DFT results

| formula | space group | functional | lowest optical phonon at the zone centre (negative if imaginary) [cm⁻¹] |
|---|---|---|---|
| In2AlP2Sb | P-3m1 | PBEsol | 66.55 |